RhTe3 (C2/m)
functional: r²SCAN+D4
degree of current spin polarization (negative when minority-spin dominated): 0.0 %
root-mean-square band velocity at EF: 3.35 10⁵ m/s
ωp,min over all directions: 0.65 eV
plasma frequency along the direction where it is highest: 3.29 eV
product of bulk resistivity and electron mean free path: 45.9 10⁻¹⁶ Ω m²
ρλ figure of merit along the optimum axis: 17.8 10⁻¹⁶ Ω m²

Ti3PtN (I4/mcm)
functional: DFT (PBE)
degree of current spin polarization (negative when minority-spin dominated): 0.0 %
plasma frequency anisotropy ωp,max/ωp,mid: 1.8

Ti2CoGa8 (P4/mmm)
functional: DFT (r2SCAN)
degree of current spin polarization (negative when minority-spin dominated): 0.0 %
ωp,min over all directions: 2.85 eV
largest principal plasma frequency: 5.17 eV
product of bulk resistivity and electron mean free path: 14.8 10⁻¹⁶ Ω m²
ρ₀λ in the most favourable transport direction: 11.6 10⁻¹⁶ Ω m²
ρλ along the worst axis: 33.2 10⁻¹⁶ Ω m²

YRuSi (Pnma)
functional: DFT (PBEsol)
degree of current spin polarization (negative when minority-spin dominated): 0.0 %

La3Ir2C2Sb (Pmmm)
functional: r²SCAN+rVV10
degree of current spin polarization (negative when minority-spin dominated): 0.0 %
root-mean-square band velocity at EF: 6.27 10⁵ m/s
ωp,min over all directions: 1.89 eV
product of bulk resistivity and electron mean free path: 14.1 10⁻¹⁶ Ω m²
ρλ figure of merit along the optimum axis: 6.9 10⁻¹⁶ Ω m²
ρλ along the worst axis: 80.4 10⁻¹⁶ Ω m²

CaOs2Si2 (I4/mmm)
functional: DFT (r2SCAN)
degree of current spin polarization (negative when minority-spin dominated): 0.0 %

CsZnGa6 (R-3m)
functional: DFT (r2SCAN)
degree of current spin polarization (negative when minority-spin dominated): 0.0 %
ωp,min over all directions: 1.73 eV
largest principal plasma frequency: 3.25 eV
product of bulk resistivity and electron mean free path: 31.3 10⁻¹⁶ Ω m²
ρλ figure of merit along the optimum axis: 25.2 10⁻¹⁶ Ω m²
ρλ along the worst axis: 60.8 10⁻¹⁶ Ω m²

ZrSb (Cmcm)
functional: DFT (r2SCAN)
degree of current spin polarization (negative when minority-spin dominated): 4 %
ωp,min over all directions: 1.91 eV
largest principal plasma frequency: 2.09 eV
product of bulk resistivity and electron mean free path: 32.1 10⁻¹⁶ Ω m²
ρλ figure of merit along the optimum axis: 30.3 10⁻¹⁶ Ω m²
ρλ along the worst axis: 35.3 10⁻¹⁶ Ω m²